Simulation summary

At the transition-state theory on RPBE//r2SCAN+rVV10 level, the etch step (*GeH)(*Si)2SiF + HF(g) + H2O(g) → (*GeH)(*Si)SiF2 + *SiH + H2O(g) (HF breaking the Si-Si back bond, with H2O as the proton's relay) on H-terminated Si0.5Ge0.5(100)-(2×1) with one H per dimer atom (Si site with initial bond lengths Si–F 1.62 Å, Si–Si 2.35 and 2.36 Å, Si–Ge 2.46 Å, cleavage of the 2.36 Å bond, 1.22 nm² surface cell) (remark: r2SCAN+rVV10 missed its lab check on barriers; one random arrangement of the alloy) shows a base-10 logarithm of the first-order rate constant in s⁻¹ for reaction of the adsorbed reactant at 25 °C of -13.6 and a base-10 logarithm of the first-order rate constant in s⁻¹ for reaction of the adsorbed reactant at 250 °C of -3.1.
According to transition-state theory on HSE06-D3(BJ)//r2SCAN+rVV10 with a CCSD(T) cluster correction, the etch step (*N)2(*NH)SiF + HF(g) + HF(g) → (*N)2SiF2···*NH2 + HF(g) (HF adding across the Si-N back bond (to *NH), with a second HF as the proton's relay) on OH/NH-terminated β-Si3N4(0001) (6.0 OH/nm², 6.0 NH/nm²) (1.50 nm² supercell) (remark: r2SCAN+rVV10 missed its lab check on barriers; a higher saddle may lie on the way; the products lie above the transition state; the surface is metastable, as it has a lower form) has a base-10 logarithm of the first-order rate constant in s⁻¹ for reaction of the adsorbed reactant at 25 °C of -4.5, a base-10 logarithm of the first-order rate constant in s⁻¹ for reaction of the adsorbed reactant at 250 °C of 2.3 and a base-10 logarithm of the first-order rate constant in s⁻¹ for reaction of the adsorbed reactant at 600 °C of 5.9.